DFT results

Na₂HgSnS₄ (No. 82)
functional: HSE06
enthalpy of formation: -0.77 eV/atom

CaIr2O6 (P-31m)
functional: Meep, on r2SCAN with the gap of HSE06
wire grid polarizer contrast ratio at 193 nm: 14.2 dB
WGP transmission T (λ = 193 nm): 46 %

Zr₂BS MAX phase
functional: G₀W₀@r2SCAN
G0W0 electron lifetime at 2 eV: 8.4 fs
G₀W₀ IMFP for 2 eV electrons: 4.7 nm
G₀W₀ IMFP for 5 eV electrons: 0.8 nm
G0W0 hole lifetime at 2 eV: 5.6 fs
G0W0 hole inelastic mean free path at 2 eV: 1.3 nm

KAu₃In₄ (No. 12)
functional: r2SCAN
shear modulus G: 19 GPa
Young's modulus (Y): 50 GPa

Ti₅CN₄ (No. 12), (1 0 1) face
functional: r2SCAN
workfunction: 2.97 eV

ErFe2Co2B (Cmm2), (221) surface
functional: r2SCAN
surface energy per unit area: 2.34 J/m²

Cs2NdP5O15 (Cc)
functional: r2SCAN
bulk modulus K: 60 GPa

Sc₅SiTe₅ (No. 12), (0 0 1) face
functional: r2SCAN+rVV10
workfunction: 4.56 eV

Li₄CoTeO₆ (No. 5)
functional: r2SCAN
remark: the magnetic order is undecided
maximum on-site magnetic moment: 2.52 μB
μ_0M_s: 0.32 T

α-germanium
functional: r2SCAN with the gap of HSE06, with independent particles
imaginary part of the film's refractive index at 193 nm: 3.02
film RI at 193 nm: 1.13

Zr2Se3S3 (Pm)
functional: r2SCAN+rVV10
volume: 22.4 Å^3/atom

Ba₂Rh₃ (No. 164)
functional: PBEsol
enthalpy of formation: -0.10 eV/atom

Fe₃Co₇ (No. 123)
functional: r2SCAN, from the optical spectrum
conduction-electron plasma energy: 7.08 eV

Hf₄GaC₂ (No. 63)
functional: r2SCAN
electrical resistivity due to phonon scattering at room temperature in the direction of highest conductivity, calculated with r²SCAN: 20.90 μΩ cm

Ba3SiBr2 (Immm)
functional: r2SCAN+rVV10
net magnetization: 0.00 μ_B/atom

Y₄S₅ (No. 87)
functional: r2SCAN+rVV10
shear modulus G: 49 GPa
Young's modulus (Y): 123 GPa

LiMgGe (No. 59)
functional: r2SCAN
bulk modulus K: 51 GPa

CsCuO₂ (No. 63), temperature: 300
functional: Boltzmann equation in PBEsol
average lattice thermal conductivity at room temperature from the Boltzmann transport equation (PBEsol): 3.70 W/m-K
smallest eigenvalue of κ_lat (PBEsol, phonon BTE, T = 300 K): 0.95 W/m-K
ratio of κ_ph in the most conductive direction to that in the least conductive (300 K, Boltzmann equation, PBEsol): 9.51
phonon ⟨Γ/ω⟩ at room temperature (PBEsol, BTE): 4.97 %
coherence fraction κ_C/κ_L at room temperature (PBEsol, BTE): 7.26 %

TiGeSi (No. 15)
functional: linear response in r2SCAN
electron-phonon coupling constant λ: 0.32

Sr₃Rh₂ (No. 148)
functional: r2SCAN
ρ_calc: 5.29 g cm⁻³
formation energy with respect to competing phases: 61 meV atom⁻¹
atomisation energy per atom: 3.41 eV/atom
DOS at E_F: 0.58 per eV per atom

HgBe₂Se₃ (No. 9)
functional: HSE06
volume: 20.4 Å^3/atom

CaGaGe (No. 194)
functional: PBEsol
resistivity of a square wire of width 8 nm at room temperature: 102.2 μΩ cm

Sc4GeTe4 (P-3m1)
functional: r2SCAN+D4
volume: 26.9 Å^3/atom

chalcopyrite ZGP
functional: PBEsol, with HSE06's band energies
hole weighted mobility μ_w (mobility × DOS mass^(3/2)): 160 cm2/V·s
in-plane hole mobility (ab plane of a tetragonal, trigonal or hexagonal crystal): 440 cm2/V·s